Within r²SCAN, the lead cadmium telluride Pb₂CdTe₃ [P-3m1, trigonal] (remark: doubtful: the gap is so narrow that the bands may be inverted) is found to have a CBM effective mass of 0.18 m₀.
Experiment gives unstrained CdS (wurtzite, P63mc) an electron mass of 0.21 m_e (300 K). hawleyite (CdS) (+2.4% biaxial strain in the (001) plane) was studied in PBEsol, where its CBM effective mass equals 0.11 m₀.